[r2SCAN meta-GGA] Zn2HfTiN4 (space group Pmn2_1): calculated bandgap = 2.90 eV
[r2SCAN meta-GGA] Ca2Y6BiSe7 (space group Fm-3m): photon-energy span of the hyperbolic band = 0.00 eV, C* (CIE L*C*h) = 13, CIE 1976 lightness (L*) = 47, color coordinate a* = 13, b* (yellowness/blueness) = -3, smallest principal value of ħω_p = 2.95 eV
[r2SCAN+rVV10] HgTe6 (space group C2): ρ = 6.88 g cm⁻³, energy relative to competing phases = 7 meV per atom, cohesive energy per atom = 2.27 eV atom⁻¹
[r2SCAN meta-GGA] Li3Ni7TiO11 (space group P1): ρ = 5.65 g cm⁻³, energy relative to competing phases = 21 meV per atom, cohesive energy per atom = 5.01 eV atom⁻¹